[r2SCAN+rVV10] uncovered (100) face of copper, C atom (in C5H5; bonded to H and 2 C, and to 2 Cu of the surface) of reacted MgCp2 (split into C5H5Mg (on Cu) and C5H5 (on Cu)), surface concentration Γ = 0.99 nm⁻² (remark: other products may be lower): bond length d(C-H) = 1.08 Å, bond length d(C-C) = 1.42 Å, minimum adsorbate–substrate bond length d(C–Cu) = 2.42 Å, longest C–Cu bond length to the surface = 2.45 Å, height z (z = 0 at the top heavy atom of the adsorbate-free surface) = 2.2 Å
[r²SCAN] K_i in amorphous HfO2, net charge +1, mean of the cells (remark: not checked against measurements; a learned potential made the glass; a lower path may be missing; may be too low, as a lower state was found): energy barrier to migrate 10 Å from the most stable site = 4.44 eV
[LAK on r2SCAN geometries] amorphous 1:1:2 indium-gallium-zinc oxide, O atom (bonded to 1 In, 1 Ga and 2 Zn; 3.81 Å from the defect) at interstitial H (charge -1; as a hydroxyl; nearest metals Zn at 2.4 Å, Zn at 2.5 Å, Zn at 2.6 Å, Zn at 2.7 Å and In at 2.8 Å) (remark: such values missed their lab check; a learned potential made the glass; it may ionize in a larger cell; metals trap two of the electrons, and in HSE06 such forms are almost never as stable as charge +1): ¹⁷O quadrupole coupling constant (C_Q) = -2.01 MHz
[DD-PBE0 on HSE06 geometries] ZrSiO4 (I41/amd), F on O's site, charge 0, spin 1/2, about Cs symmetry, nucleus: Zr with 7 O at 2.12 to 2.34 Å, with the most spin (remark: hardly checked against measurements for such a metal; this charge is never the stable one; the orbital term is left out, and may be large; the isotropic part lacks core polarization): anisotropic component (A∥ − A_iso)/2 of the ⁹¹Zr hyperfine tensor = 23.1 MHz
[PBEsol on HSE06 geometries] monoclinic ZrO2, La_Zr defect, charge +2, spin 3/2, about C1 symmetry, nucleus: Zr with 7 O at 2.01 to 2.35 Å, 7.51 Å from the atom with the most spin (remark: a lower, rearranged state exists; the isotropic part lacks core polarization): anisotropic component (A∥ − A_iso)/2 of the ⁹¹Zr hyperfine tensor = -0.54 MHz
[PBEsol ΔSCF on r2SCAN+rVV10 geometries] α-cristobalite SiO2(101) with 4.9 Q³ silanols/nm², surface O atom (bonded to H and Si, and to W of the adsorbate; 0.1 Å above the adsorbate-free surface's top heavy atom) beside the adsorbed product of the step W(CO)6 → W(CO)5* + CO, surface concentration Γ = 0.61 nm⁻² (remark: its lab check passed, but had no case like this; the product may have lower forms): EB(O 1s) (adsorbate-free surface E_vac = 0, calibrated to one experimental line) = 539.23 eV, O 1s binding energy shift relative to the substrate peak = 1.29 eV
[DD-RSH-CAM] YAG (Y3Al5O12) (No. 230), Re_Al defect, lattice site of multiplicity 16 and Wyckoff letter a, bonded to 6 O, bond lengths averaging 1.92 Å (remark: spin-orbit coupling matters here, and is left out; less sure for a partly filled d or f shell; the carriers may be the host's own; a charge may not be stable; the host's gap may be too wide): transition level (4+/3+) above Ev = 1.15 eV, transition level (4+/3+) below Ec = 6.93 eV
[binary-encounter-Bethe (BEB) theory on G0W0 levels//ωB97X-D3(BJ)] gaseous Rh(CO)(CNMe), name: carbonyl(methyl isocyanide)rhodium (remark: not checked against measurements): peak value of the total electron ionisation cross-section Q_ion = 17.7 Å², electron energy at the peak of the ionisation cross section = 76 eV
[PBE0-D3(BJ)/SMD//B3LYP-D4 with no outer waters and a literature proton hydration energy] ionization of [Cr(CH3N5)(OH)(H2O)4]²⁺ in water to H⁺ and the conjugate base [Cr(CH3N5)(OH)2(H2O)3]⁺, ligand, in any protonation state: 5-aminotetrazolate (remark: the same calculation in ωB97M-V/SMD missed its lab check; the method's mean absolute error on like measurements is 4.1 log units): acid dissociation constant (pKa) at 25 °C = 3.1
[rev-vdW-DF2] decomposition of chemisorbed or physisorbed AlH(CH3)Cl to surface-bound Al(CH3)Cl and H on Al/Ru-terminated RuAl(110): stretched Al-H bond length in the TS geometry (bond breaking) = 2.28 Å, rigid-slab imaginary frequency at the first-order saddle point, given as a positive number = 336 cm^-1, net charge on the adsorbate at the saddle point (Bader partitioning) = 0.33 e, ZPE correction to Ea,fwd = -0.05 eV
[ωB97M-V/C-PCM//B3LYP-D4] the aqueous cleavage of the B-O bond of BF2-OSi(OH)3 (a cluster model of borosilicate glass) by F⁻ with NH4⁺, 3 further explicit waters, etchant at 1 mol/L, its parts already together, associative path (remark: this method missed its lab check; the change with temperature is unreliable): log10 of the pseudo-first-order Eyring rate constant per bond in s⁻¹ at 80 °C and 1 mol/L preassociated etchant = -3.1
[optB88-vdW//rev-vdW-DF2] CH3 adsorbed on Si-terminated CoSi2(111) precovered with 2.7 Me-amd per nm², 1.49 nm² cell, Me-amd: N,N'-dimethylacetamidinate (remark: the same calculation in rev-vdW-DF2 missed its lab check on clean surfaces; the layer has a lower arrangement that the search missed; the clean surface's cell may differ in width): adsorption energy relative to that on the clean surface (positive = destabilized) = -0.29 eV